Computed values

Within r²SCAN+SOC, Sc4Pt3Ga (space group R-3m) is found to have a mean density of states in a window of roughly ±0.2 eV centred on E_F of 0.532 states/eV per atom.
Within HSE06 hybrid DFT, a (100) slab of Pd4Au4Bi (about 9 Å thick (on the ordered crystal's own axes), with Cd for the outermost Au) is found to have a mean density of states in a window of roughly ±0.2 eV centred on E_F of 0.396 states/eV per atom.
The (0001) surface of TaSn2 (space group P6222) (12.3 Å film) was studied in r²SCAN+SOC, where its mean density of states in a window of roughly ±0.2 eV centred on E_F equals 0.699 states/eV per atom.
Within r2SCAN meta-GGA, the (101) surface of VWSn (space group I4/mmm, #139) (9.4 Å film) is found to have a mean density of states in a window of roughly ±0.2 eV centred on E_F of 0.850 states/eV per atom.